Calculated properties

With r²SCAN+SOC, we obtain for YCuAl4Ge2 (R-3m) a volume of 19 Å³ per atom.
Calculations on Zr2TaTe6 (C2/m) with DFT (LDA) (remark: doubtful: it includes the strain energy of another functional's geometry) yield an energy of formation of -0.7 eV per atom.
Calculations on Hf2MnCo3 (R-3m) ((0001)-plane biaxial strain: -0.5%) with DFT-PBEsol yield a density of states within about 0.2 eV of the Fermi level of 1.143 states/eV per atom, a spin polarisation near the Fermi level of 7.38 %, a largest spin moment on one atom of 1.812 μB, an orbital moment of the most magnetic element of -0.001 μB, an energy relative to the unstrained cell of 0.726 meV/atom and a mean in-plane stress, positive in tension of -1.729 GPa.
With hybrid DFT (HSE06), we obtain for KGdTe2 (R-3m) a theoretical band gap of 1.7 eV.
Calculations on InGaAl2O6 (Cm) with DFT (r2SCAN) yield a hole mass (harmonic mean over directions) of 1.102 m_e.
Calculations on AlGa4NAs4 (R3m) with DFT (LDA) (remark: doubtful: it includes the strain energy of another functional's geometry) yield an energy of formation of -0.3 eV per atom.
Calculations on Ga2AlP3 (Cm) (at 3 GPa) with WC (remark: doubtful) yield a mean electron mass of 0.27 electron masses.
Calculations on C8H6Cl4 (P-1) with r²SCAN+D3(BJ) yield a density of 1.700 g/cm³, a mean distance to the nearest neighbour of 1.306 Å, a lattice constant a of 4.258 Å, a lattice constant b of 7.130 Å, a lattice constant c of 8.521 Å and a mean distance from the Cl site to its first shell of neighbours of 1.776 Å.